Simulation summary

Task: estimate the DFT-r2SCAN result for vacancy-mediated Na diffusion in Ta2N (space group #162) (replacing tantalum, with a tantalum-site vacancy as its partner) (remark: this method missed its lab check).
Answer: activation energy of diffusion at a fixed vacancy concentration 3.79 eV

Task: estimate the DFT-r2SCAN result for Sb at the Σ7 (21-30)[0001] symmetric tilt grain boundary in hcp Ru (one solute atom per 0.61 nm²) (remark: this method missed its lab check).
Answer: solute segregation energy to the lowest-energy site from a substitutional site in bulk Ru (negative if bound) -1.40 eV

Task: estimate the r2SCAN on r2SCAN+rVV10 geometries result for a Zr atom (in C9H17N2Zr; bonded to 2 N and 5 C, and to 2 O of the surface) of the adsorbed product of the step O-H* + ZrCp(NMe2)3 → O-Zr(C5H5)(NMe2)2* + HNMe2 on amorphous HfO2 with 6.7 OH per nm² (coverage 0.84 per nm²) (remark: one small patch, and a learned potential made the glass; the product may have lower forms).
Answer: ground-state partial charge on Zr from Bader analysis 2.40 e, atoms-in-molecules (AIM) charge on Zr with the core vacancy present and its charge counted 2.32 e and extra electrons in the adsorbate's Bader volumes with the core hole relative to the ground state (overestimate of charge transfer) 0.34

Q: What does HSE06 on r2SCAN+rVV10 geometries give for Pca2₁ HfO2 with 12.5% Ce on the cation sites ((001) layer, +2% biaxial strain, one quasi-random Hf28Ce4O64 structure, lowest polarization-inversion path found with no constraint on the path, 32 formula units) (remark: not checked against measurements; the path passes a structure below both polar states)?
A: The ferroelectric switching energy barrier is 8.6 meV per formula unit.

Q: What does r2SCAN+rVV10 give for the etch step (*N)2SiF2 + HCl(g) → (*N)SiClF2 + *NH (HCl breaking the Si-N back bond; once the site has reacted with 1 HF; the site also has a dative bond to *NH2) on β-Si3N4(0001) with 6.0 F and 6.0 NH per nm² (1.50 nm² cell) (remark: this method missed its lab check on barriers)?
A: The Ea (from the adsorbed state) is 2.28 eV and the ΔE‡ measured from the separated reactants is 1.92 eV.

Q: What does r2SCAN+rVV10 give for the band of the Si-O stretch of OH bonded to Si (mixed with the motion of the slab's own bonds; bend of OH bonded to Si; the higher in wavenumber of 2 such; 2 modes per cell) at the reacting site before the step O-MoCl4* + BEt3 → O-MoEtCl3* + BEt2Cl (earlier: MoCl5 binds at O-H and loses Cl as HCl) on α-cristobalite SiO2(101) with a single-silanol density of 4.9 nm⁻² (in-plane cell area of 1.6 nm²) (remark: such values missed their lab check in r2SCAN+rVV10)?
A: The position of the band's lowest-lying mode in the harmonic approximation is 963 1/cm and the harmonic wavenumber of the highest mode in the band is 969 1/cm.

Q: What does DFT-PBEsol give for the W monomer on Cu(111) with a quarter of the first-layer atoms replaced by Co (remark: the adatom is metastable, as it's lower once it enters or rearranges the surface; the added element's arrangement is assumed)?
A: The energy change for site exchange with a surface atom is -1.896 eV.

Task: estimate the optB88-vdW//rev-vdW-DF2 result for the reaction Rh(CH2CHCHCH2)(Cp)* + O* → Rh(cyclo[CCHCHCHCH])(CH2CHCHCH2)* + OH* on Rh(111) precovered with 10.2 O per nm² (in-plane cell area 1.57 nm²) (remark: the same calculation in rev-vdW-DF2 missed its lab check on clean surfaces' barriers; an adsorbate's ring lies on the surface, and has nearly left its metal; the barrier may be too high, as the path starts above the reactants' lowest state).
Answer: barrier height from the separately adsorbed reactants 1.50 eV

Task: estimate the r2SCAN+rVV10 result for the reaction Ge-S + H2 → Ge-H + H-S of one molecule with one Ge-S bond in amorphous-phase GeS2 (in the product for a single 2.14 Å bond picked because its product lies low, with 3 S on the attacked Ge and 2 Ge on the leaving S at 104° to the bond) (remark: a learned potential made the glass; the attacked bond doesn't fully break).
Answer: interatomic distance from the attacked Ge center to the leaving-group S 2.35 Å, interatomic distance from the attacked Ge center to the attacking H of the reacting molecule 1.53 Å, internuclear distance r between the attacking and transferred H atoms of the molecule 3.09 Å and d(S_leaving–H_transferred) 1.37 Å

Task: estimate the r2SCAN ΔSCF on r2SCAN+rVV10 geometries result for an O atom (bonded to H and O; donating an H bond to O) of intact adsorbed H2O2 on (-111)-oriented monoclinic ZrO2 after surface hydroxylation (4.5 × 10¹⁴ OH/cm² in bridging sites) (adsorbed at an areal density of 0.75/nm²) (remark: its lab check passed, but had no case like this; at best metastable, as a reacted form is lower; a bond of the surface opens).
Answer: O 1s BE shift from the substrate line (initial-state part only) 1.76 eV

Q: What does DFT-r2SCAN give for Re diffusion along the coincidence interface between Rh (111) and the Al-terminated (0001) face of α-Al2O3 (3:1 surface unit cells, twist angle 30°, in-plane strain in Al2O3 of -2.2% and -2.2%) (remark: this method missed its lab check; an idealized interface; the cell's two interfaces act on each other across the thin layer)?
A: The [-101] diffusion activation energy, migration plus any defect formation is 3.76 eV and the [1-21] diffusion activation energy, migration plus any defect formation is 3.76 eV.

Q: What does DFT-HSE06 give for interstitial-type O defect near the boundary of non-crystalline HfO2 on non-crystalline In3GaZn2O8 (in In3GaZn2O8 (amorphous), d = 4.3 Å from interface 2, bonded neighbours 2 In + 2 Zn and 3 In + 1 Zn in charge states +2 and -2, respectively) (remark: one site in one model)?
A: The net spin magnetic moment in charge state -2 is 0.00 Bohr magnetons, the O–In bond length, the shortest bond of the O atom, in charge state -2 is 2.072 Å and the IAO charge of the O atom, charge state -2 is -0.95 e.

Q: What does CCSD(T)//ωB97X-D3(BJ) give for the gas-phase protolysis SiH3N(CH3)2 + CH3SH → SiH2(N(CH3)2)(SCH3) + H2 (remark: the same calculation in ωB97M-V missed its lab check on activation energies)?
A: The enthalpic barrier at 298 K from infinitely separated reactants along the singlet reaction path is 163.1 kJ mol⁻¹.

Q: What does r2SCAN+rVV10 give for zinc blende GaN with Be on 12.5% of the cation sites and Sn on 12.5% of the cation sites (stress-free, one quasi-random Ga36Be6Sn6N48 cell)?
A: The Bader charge of Ga (average) is 1.64 e, the Bader charge of Sn (average) is 2.00 e, the Bader charge of Be (average) is 1.73 e and the Bader charge of N (average) is -1.70 e.

Q: What does LC-ωPBE-D3(BJ)/SMD//B3LYP-D4 give for the aqueous reaction H3PO4 + SiF3(OGa(OH)2(H2O)) → SiF3(OP(O)(OH)2) + Ga(OH)3(H2O) (undissociated molecules at 1 mol/L in pure water, no explicit solvent) (remark: checked against only a few measurements)?
A: The Gibbs free energy change for the reaction at 25 °C is 45.9 kJ mol⁻¹.

Task: estimate the PBEsol on HSE06 geometries result for the Al_B–Al_B center in h-BN (space group #194) (at the measured lattice, charge +1, spin 1/2, about C2 symmetry, nucleus: N with 1 B at 1.41 Å and 2 Al at 1.80 Å, with the most spin).
Answer: ¹⁴N isotropic hyperfine coupling constant 11.8 MHz, ¹⁴N anisotropic hyperfine constant b (A∥ = a + 2b) 26.5 MHz, ¹⁴N nuclear quadrupole coupling constant 2.91 MHz and atomic spin population (Voronoi partitioning) 0.525 electrons

Q: What does harmonic transition-state theory on optB88-vdW//rev-vdW-DF2 give for the reaction HCOOH* → HCOO* + H* on Mo(110) precovered with 1.7 (CH3)3CN per nm² (1.75 nm² cell) (remark: the same calculation in rev-vdW-DF2 missed its lab check on clean surfaces' barriers; further bonds break past the saddle)?
A: The base-10 logarithm of the forward reaction rate constant in s⁻¹ at 200 °C is 9.5, the base-10 logarithm of the forward reaction rate constant in s⁻¹ at 300 °C is 10.2, the base-10 logarithm of the forward reaction rate constant in s⁻¹ at 400 °C is 10.6 and the log10 kb (s⁻¹ per site, unit coverages) at 300 °C is -1.6.

Task: estimate the DD-PBE0 on HSE06 geometries result for Zn_Y in cubic Y2O3 (space group #206) (charge +2, spin 3/2, on the Y site with 6 O at a mean 2.28 Å, about C3 symmetry, nucleus: Y with 6 O at 2.20 to 2.39 Å, 2.39 Å from the atom with the most spin, mean of 3 alike) (remark: a lower, rearranged state exists; the ground state is unsure).
Answer: atomic spin population (Voronoi partitioning) -0.005 electrons

Q: What does r2SCAN+rVV10 give for the reaction SiH2Br2(g) → SiH2Br* + Br* (dissociative adsorption) at the two atoms of one dimer (bare Ge and bare Ge) on H-terminated Ge(001)-(2×1) except at the reaction site (A = 2.56 nm² per surface cell) (remark: this method missed its lab check on barriers; a barrierless path may exist)?
A: The Ea from the adsorbed state is 0.16 eV, the apparent barrier referenced to separated reactants is -0.32 eV, the reverse activation barrier Ea(rev) is 1.45 eV and the overall activation energy, largest rise from any state to a later one is 0.16 eV.

Q: What does r2SCAN+rVV10//rev-vdW-DF2 give for SiH3N(CH3)2 adsorbed on Si-terminated CoSi2(111) precovered with 3.4 acac per nm² (1.49 nm² cell, acac: acetylacetonate) (remark: the layer has a lower arrangement that the search missed; a rough estimate, and no saddle; the path's top lies elsewhere)?
A: The adlayer penetration energy, referenced to the gas-phase molecule is 0.60 eV.

Q: What does ωB97M-V/SMD//B3LYP-D4 give for the hydrolysis of the Si–Br bond in Si(SiH3)3–Br (a cluster model of halogen-etched silicon) in aqueous solution (microsolvated with 1 extra H2O, in neat H2O, associative (via adduct)) (remark: this method missed its lab check)?
A: The Gibbs free energy of the reactant complex relative to the separated reactants at 25 °C is 21.7 kJ mol⁻¹, the Gibbs free energy change at 25 °C from the separated reactants to transition state 1 (Si-O bond-forming step) is 23.1 kJ mol⁻¹, the Gibbs energy of the addition intermediate at 25 °C measured from the isolated reactants is 21.2 kJ mol⁻¹ and the ΔG(separated reactants → product complex) at 25 °C is 28.6 kJ mol⁻¹.

Task: estimate the DFT-r2SCAN result for the O_S–O_S center in molybdenite (MoS2) (space group #194) (2H polytype, at the measured lattice, charge 0, D3h symmetry, local vibrational mode: the 4th highest of 4, mostly of atoms other than the defect's O and O, in a phonon gap) (remark: its lab check passed, but had no case like this).
Answer: ν_harm 277 1/cm

Q: What does optB86b-vdW on r2SCAN geometries give for Mn migration by the vacancy mechanism in MoP (space group P-6m2) (on P's site, paired with a vacancy of P) (remark: not checked against measurements; an upper bound; activation energies built on it missed their lab check)?
A: The barrier to migration parallel to the (001) plane is 1.81 eV, the upper bound on the 3D migration barrier is 3.51 eV and the energy of the highest solute–vacancy exchange transition state above the lowest-energy solute–vacancy pair is 0.70 eV.

Task: estimate the DFT-PBEsol result for a carbon adatom on tantalum (100) (remark: not checked against measurements).
Answer: Ead, free-atom reference (negative for exothermic adsorption) -10.042 eV